Calculated properties

* In3GaTe4I4 (P1): HSE06+D3(BJ) electron band mass 0.42 m₀
* Cs2LiAg3Cl4I2 (P1): DFT (PBEsol) electron band mass 0.42 m₀
* Al2S2Se (C2/m, No. 12): DFT (r2SCAN) electron band mass 0.59 m₀
* keutschite (AgAsCu2S4): hybrid DFT (HSE06) electron band mass 0.20 m₀
* ordered Cd0.5Hg0.5S0.25Se0.75 (Pm, No. 6): DFT (r2SCAN) (remark: doubtful: the gap is so narrow that the bands may be inverted) electron band mass 0.04 m₀
* LiBeP (lithium beryllium phosphide) (F-43m, No. 216): DFT (PBEsol) electron band mass 0.29 m₀
* ordered Al0.75In0.25As0.25Sb0.75 (Cm, No. 8): DFT (PBEsol) (remark: doubtful) electron band mass 0.15 m₀
* S6SbScZn2 (R3, No. 146): DFT (PBEsol) electron band mass 0.50 m₀
* vacancy-ordered double perovskite Rb2TeBr6 (Fm-3m): DFT (PBEsol) electron band mass 0.36 m₀
* half-Heusler HfIrSb: DFT (LDA) electron band mass 0.24 m₀
* SrAg2Se2 (P-3m1): DFT (PBEsol) electron band mass 0.07 m₀
* ordered Cd0.125Mg0.875S0.625Se0.375 (P3m1, No. 156): DFT (PBEsol) electron band mass 0.25 m₀